crystal, symmetry, functional, shear modulus (VRH average) [GPa], modulus of elasticity (Hill average) [GPa], elastic stiffness constant C11 [GPa], elastic stiffness constant C12 [GPa], elastic stiffness constant C13 [GPa], elastic stiffness constant C33 [GPa]
Ga3Pt2Sr, "P6/mmm, no. 191", SevenNet-l3i5 (machine-learned potential), 18.87, 52.77, 96.28, 62.59, 90.17, 181.4